{"formula": "monoclinic HgZnTe2", "sg": "P2, no. 3", "xc": "PBEsol", "formation energy [eV/atom]": -0.17}